With dielectric-dependent PBE0, we obtain for Y0.8Al0.2O1.5 on 4H-SiC (remark: a learned potential made the glass) a calculated E_g of the dielectric of 6.093 eV.

Calculations on Sr0.6La0.4O1.2 on InGaAs2 with dielectric-dependent PBE0 (remark: a learned potential made the glass; this method failed its lab check) yield a calculated E_g of the dielectric of 4.452 eV.

With dielectric-dependent PBE0, we obtain for Ge2Y2O7 on Si (remark: a learned potential made the glass; this method failed its lab check) a calculated E_g of the dielectric of 6.034 eV.

Calculations on B0.6Ba0.4O1.3 on GaN with dielectric-dependent PBE0 (remark: a learned potential made the glass) yield a calculated E_g of the dielectric of 6.935 eV.

Calculations on amorphous Al0.5Ge0.5O1.27N0.32 on GaN with dielectric-dependent PBE0 (remark: a learned potential made the glass) yield a calculated E_g of the dielectric of 5.497 eV.

With dielectric-dependent PBE0, we obtain for Ga0.5Si0.5O1.5N0.17 on GaN (remark: a learned potential made the glass) a calculated E_g of the dielectric of 6.357 eV.

With dielectric-dependent PBE0, we obtain for Ga0.5Mg0.5O0.91N0.23 on 4H-SiC (remark: a learned potential made the glass) a calculated E_g of the dielectric of 3.802 eV.

Calculations on amorphous Al0.9Si0.1O1.55 on SiGe with dielectric-dependent PBE0 (remark: a learned potential made the glass; this method failed its lab check) yield a calculated E_g of the dielectric of 7.500 eV.

Calculations on Ga0.7Ta0.3O1.8 on InP with dielectric-dependent PBE0 (remark: a learned potential made the glass; this method failed its lab check) yield a calculated E_g of the dielectric of 5.654 eV.

With dielectric-dependent PBE0, we obtain for Ta0.9Sn0.1O2.45 on GaN (remark: a learned potential made the glass) a calculated E_g of the dielectric of 5.657 eV.

With dielectric-dependent PBE0, we obtain for Ca2Sc2O5 on 4H-SiC (remark: a learned potential made the glass) a calculated E_g of the dielectric of 5.651 eV.

Calculations on Al0.6Sc0.4O0.91N0.39 on 1L WSe2 with dielectric-dependent PBE0 (remark: a learned potential made the glass; this method failed its lab check) yield a calculated E_g of the dielectric of 4.842 eV.

Calculations on NdO1.09N0.27 on GaN with dielectric-dependent PBE0 (remark: a learned potential made the glass; 4f levels left out) yield a calculated E_g of the dielectric of 3.363 eV.

With dielectric-dependent PBE0, we obtain for B0.6Ga0.4O1.5 on InAs (remark: a learned potential made the glass; this method failed its lab check) a calculated E_g of the dielectric of 7.348 eV.

Calculations on amorphous Nd0.6Sc0.4O1.29N0.14 on monolayer WSe2 with dielectric-dependent PBE0 (remark: a learned potential made the glass; this method failed its lab check; 4f levels left out) yield a calculated E_g of the dielectric of 4.192 eV.

With dielectric-dependent PBE0, we obtain for Ta0.9Be0.1O2.35 on GaN (remark: a learned potential made the glass) a calculated E_g of the dielectric of 5.465 eV.

Calculations on Hf0.6Y0.4O1.8 on InP with dielectric-dependent PBE0 (remark: a learned potential made the glass; this method failed its lab check) yield a calculated E_g of the dielectric of 6.228 eV.

Calculations on SiO1.22N0.52 on InAlAs2 with dielectric-dependent PBE0 (remark: a learned potential made the glass; this method failed its lab check) yield a calculated E_g of the dielectric of 6.575 eV.

With dielectric-dependent PBE0, we obtain for BDyO3 on GaN (remark: a learned potential made the glass; 4f levels left out) a calculated E_g of the dielectric of 7.186 eV.

Calculations on amorphous Si0.9Hf0.1O2 on GaP with dielectric-dependent PBE0 (remark: a learned potential made the glass; this method failed its lab check) yield a calculated E_g of the dielectric of 9.132 eV.

With dielectric-dependent PBE0, we obtain for CaTiO3 on GaN (remark: a learned potential made the glass) a calculated E_g of the dielectric of 5.733 eV.

Calculations on Hf0.8Ba0.2O1.8 on InP with dielectric-dependent PBE0 (remark: a learned potential made the glass; this method failed its lab check) yield a calculated E_g of the dielectric of 6.157 eV.

Calculations on Ba0.9La0.1O1.05 on GaN with dielectric-dependent PBE0 (remark: a learned potential made the glass) yield a calculated E_g of the dielectric of 3.866 eV.

Calculations on Si0.9Al0.1O1.95 on InAlAs2 with dielectric-dependent PBE0 (remark: a learned potential made the glass; this method failed its lab check) yield a calculated E_g of the dielectric of 9.317 eV.